Simulation summary

[RPBE//r2SCAN+rVV10] (111) surface of CaF2, reaction Ca* + 2 F* + SiH4(g) → Ca vacancy + CaHF(g) + SiH3F(g) at a top Ca atom (originally bonded to 7 F), A = 1.52 nm² per surface cell (remark: r2SCAN+rVV10 missed its lab check on which materials etch): energy change of the overall reaction per etched atom = 5.93 eV
[r²SCAN] HZO (space group Pc), H-C pair (H_i–C_O), O site, 1 Hf + 2 Zr neighbours at a mean 2.11 Å, net moment 0 μB at charge +1 and 1 μB at charge 0 (remark: a lower electronic state was found; one charge is never the lowest (negative U); the carrier changes its orbital on the way; one vibration describes it poorly; the host also self-traps holes; from an extrapolated curve; such barriers missed their lab check, and real ones can be far lower): ΔE_b for h⁺ capture (Marcus), initial charge state 0 = 0.01 eV
[r2SCAN+rVV10] clean AlN(10-10) slab, band of the antisymmetric Al-N stretch of N bonded to three Al and Hf (the 3rd highest in wavenumber of 3 such; one mode per cell) at the reacting site after the step Hf(NMe2)4 → Hf(NMe2)3* + NMe2*, A_cell = 0.9 nm² (remark: not checked against measurements; the product may have lower forms): IR intensity per cell from the dynamic dipole normal to the surface = 2.3 km/mol
[BEEF-vdW on rescaled rev-vdW-DF2 geometries] Mo(111) with subsurface interstitial N, weakest-bound of 5 N_ads per cell (9.7 nm⁻²) taken to its lowest-energy site with depth between 2.15 and 4.3 Å, the rest remaining N_ads (remark: the same calculation in rev-vdW-DF2 missed its lab check on pure metals; the layer reconstructs the surface, and other reconstructions may be lower): E_rel with respect to N_ads = 1.25 eV
[RPBE//rev-vdW-DF2] reaction Ti(N(CH3)2)3(Cp)* → Ti(N(CH3)2)2(Cp)* + N(CH3)2* on Si-terminated C54-TiSi2(111) precovered with 17.6 Ti per nm², lateral cell area: 1.82 nm² (remark: the program warned about an electronic state; an adsorbed state may be short-lived; the surface itself rearranges): activation barrier relative to the adsorbed reactant = 0.71 eV
[r²SCAN] an extra Ru atom in amorphous ZrSiO4, charge +4, mean over cells' lowest sites (remark: this method missed its lab check; a learned potential made the glass): first-neighbour distance of the Ru atom = 1.85 Å
[r2SCAN on r2SCAN+rVV10 geometries] bare Co(0001), Si atom (in C5H16NSi2; bonded to N and 3 C) of reacted SiMe3(NHSiMe3) (split into C5H16NSi2 (on Co) and CH3 (on Co)), coverage 0.68 per nm² (remark: other products may be lower): Si Bader charge (ground state) = 2.86 e, Bader charge on Si in the core-hole state, including the charge of the hole = 2.13 e, adsorbate Bader electron gain in the core-hole state (overstates charge transfer) = 0.49
[optB88-vdW on rev-vdW-DF2 geometries] hydroxylated rutile SnO2(110), with 4.7 terminal OH and 4.7 bridging OH per nm², ordered monolayer of the silanetriol C4H12O3Si (O-H* + R-Si(OH)3 → O-Si(OH)2R* + H2O, R = butyl) (remark: not checked against measurements; sensitive to the slab's thickness; the silanes aren't cross-linked; a small difference, which magnifies errors; at one density or more, includes a rearrangement of the surface): reaction energy per additional molecule as coverage goes from 3.11 to 4.66 nm⁻² (negative if favourable) = -0.4 eV
[PBEsol on r2SCAN geometries] rhodium aluminide (space group Pm-3m), Sc dopant on an Al site, chemical potentials bounded by the elemental phases or spontaneous vacancy formation, competing compounds not considered (remark: not checked against measurements): defect formation energy of dissolved Sc, Rh-rich chemical potentials, bulk Sc reference = -2.09 eV, defect formation energy of dissolved Sc, Al-rich chemical potentials, bulk Sc reference = -0.16 eV
[LAK on r2SCAN geometries] amorphous In-Ga oxide (In:Ga = 3:1), O atom (bonded to 3 In and 1 Ga; 2.76 Å from the defect) at an O vacancy (charge 0; the missing O was bonded to 2 In and 2 Ga; nearest metals Ga at 1.5 Å, Ga at 1.7 Å, In at 2.5 Å, In at 2.7 Å and In at 3.6 Å) (remark: such values missed their lab check; a learned potential made the glass): C_Q(¹⁷O) = 1.45 MHz
[RPBE on r2SCAN geometries] titanium monocarbide (space group Fm-3m), Sn_i diffusion (remark: not checked against measurements): barrier to long-range 3D migration = 4.67 eV, formation energy of the highest transition state for Sn migration, referenced to bulk Sn = 13.70 eV, relative energy of the true interstitial configuration, referenced to the most stable configuration with the atom on a host site = 3.32 eV, activation energy for migration as a true interstitial, with no stop on a host atom's site = 1.35 eV
[optB88-vdW//rev-vdW-DF2] adsorbed HI on Al-terminated Ni2Al3(10-11) (remark: the same calculation in rev-vdW-DF2 missed its lab check; some starts fell apart, so it may be short-lived): chemisorption or physisorption energy (negative if bound) = -0.46 eV
[PBEsol ΔSCF on r2SCAN+rVV10 geometries] NH2/H-terminated Si(100)-(2×1) (one of each per dimer, all NH2 on the same side of the dimer row), surface Si atom (bonded to N and Si, and to F and N of the adsorbate; 0.4 Å below the adsorbate-free surface's top heavy atom) beside reacted NF3 (split into N (on Si) and 3 × F (on Si)), coverage 0.85 × 10¹⁴ cm⁻² (remark: other products may be lower): Si 2p3/2 binding energy (referenced to the vacuum level of the adsorbate-free surface, calibrated to one measured line) = 105.67 eV, binding energy offset of the silicon 2p3/2 photoemission peak from the substrate's own peak = 2.28 eV
[rev-vdW-DF2] α-cristobalite SiO2(101) with 4.9 single silanols per nm², band of the O-H stretch of weakly hydrogen-bonded OH bonded to Si (the highest in wavenumber of 3 such; one mode per cell) at the reacting site after the step O-H* + HfI4 → O-HfI3* + HI, 1.6 nm² cell (remark: the product may have lower forms): average length of the bonds undergoing the stretching vibration = 0.974 Å
[rev-vdW-DF2] Al(CH3O)(CH3)2 adsorbed on Al-terminated D023-ZrAl3(110) (remark: some starts fell apart, so it may be short-lived): change in zero-point energy upon adsorption = 0.03 eV, sum of net atomic Bader charges over the adsorbate = -1.02 e, ΔΦ_ads at an area of 1.47 nm² per adsorbate = -0.28 eV, highest unscaled harmonic adsorbate frequency ω_max = 3013 cm⁻¹
[LC-ωPBE-D3(BJ)/SMD//B3LYP-D4] attack of aqueous OH⁻, accompanied by N(CH3)4⁺, that breaks the Ge–Ge bond of the Ge cluster model GeH(GeH3)2-GeH3, direct mechanism with no adduct intermediate, 3 additional explicit waters, preformed etchant complex at 1 mol/L (remark: this method missed its lab check; no saddle was found, so a constrained structure stands in for it): Gibbs free energy change from the isolated reactants to the first transition state, where the germanium–oxygen bond forms and the germanium–germanium bond breaks, at 25 °C = 103.8 kJ/mol
[DD-PBE0 on r2SCAN geometries] an extra Sb atom in hydrogenated amorphous silicon carbide (SiC:H) with 42% H, Fermi level at mid-gap (remark: not checked against measurements; the glass is a bond-switching model): energetically favoured charge state = 0.00 e
[DD-r2SCAN] monoclinic HfO2 (space group P21/c), Mg on Hf's site next to Ta on Hf's site, in its lowest form at each charge (remark: the pair may not be bound; the supercell may bias an open shell's anisotropy; not checked against measurements): lowest principal value of the defect elastic dipole, q = -3, Fermi energy at the valence-band maximum (expansion positive) = -1.9 eV, elastic dipole P_mid (intermediate eigenvalue, positive for outward expansion of the crystal), charge -3, E_F = VBM = 3.9 eV, largest principal value of the elastic dipole tensor in charge state -3 with the Fermi level at the VBM (positive for lattice expansion) = 14.9 eV
[HSE] monoclinic zirconium dioxide, Ge-Ge pair (Ge_Zr–Ge_Zr), charge +1, spin 1/2, about Ci symmetry, nucleus: Zr with 7 O at 2.05 to 2.30 Å, 4.52 Å from the atom with the most spin, mean of 2 alike (remark: the isotropic part is numerically unsure by about 3 MHz; the isotropic part lacks core polarization): a_iso(⁹¹Zr) = -0.54 MHz
[HSE] oxygen vacancy near the interface between Al2O3 and As-terminated GaAs(001), 4.7 Å into the amorphous Al2O3 from interface 1, the upper As-terminated (001) face of GaAs against Al2O3, at a site bonded to 2 Al, Fermi level at the VBM of GaAs, against O2 molecules (remark: one site in one model; a lower structure may be missing; not checked against measurements): defect formation energy E_f for q = +2 = 6.45 eV
[harmonic transition-state theory on optB88-vdW//rev-vdW-DF2] the reaction CH3CHCH2NCH3* → CH3CHCHNCH3* + H* on Al/Cu-terminated θ-CuAl2(101) (remark: the same calculation in rev-vdW-DF2 missed its lab check on barriers; the surface itself rearranges): log10(k_f/s⁻¹) at 200 °C = 3.8, log10(k_f/s⁻¹) at 300 °C = 5.6, log10(k_f/s⁻¹) at 400 °C = 6.9
[r2SCAN+rVV10] TiN(111) capped by a complete NH layer at the positions of the next N layer, band of the symmetric Mo-O stretch of O bonded to Mo (one mode per cell) at the reacting site after the step N-H* + MoO2Cl2 → N-MoO2Cl* + HCl, A_cell = 0.9 nm² (remark: not checked against measurements; an idealized termination; the product may have lower forms): IR intensity per cell from the dynamic dipole normal to the surface = 23 km/mol
[r2SCAN on HSE06 geometries] cubic indium(III) oxide, C dopant on an O site, charge +3, spin 1/2, about C1 symmetry, nucleus: In with 6 O at 2.13 to 2.20 Å, 6.4 Å from the atom with the most spin (remark: this charge is never the stable one; the isotropic part lacks core polarization): Fermi contact hyperfine parameter a of ¹¹⁵In = 78.7 MHz, axial hyperfine parameter b for indium-115 (with A∥ = a + 2b) = 1.91 MHz
[r²SCAN] In-Ga-Zn oxide (amorphous, 10:1:1 metal atomic ratio), O atom (bonded to 3 In; 2.69 Å from the defect) at interstitial H (charge +1; as a hydroxyl; nearest metals In at 2.4 Å, In at 2.6 Å, In at 2.7 Å, In at 2.8 Å and In at 3.1 Å) (remark: such values missed their lab check; a learned potential made the glass): C_Q(¹⁷O) = 4.35 MHz, quadrupolar asymmetry = 0.47